r2SCAN meta-GGA run on Ba2PbBiO6 (barium lead bismuth oxide) (#225) finished: lowest plasma energy ħω_p over all polarisations = 3.66 eV, total solar absorptance of a smooth, flat surface = 61 %, luminous transmittance in daylight (200 nm film) = 40 %
r²SCAN+rVV10 run on NaCu2S2 (sodium copper sulfide) (#164) finished: lowest plasma energy ħω_p over all polarisations = 1.57 eV, localised surface plasmon Q factor (−ε1/ε2) for 633 nm light = 0.00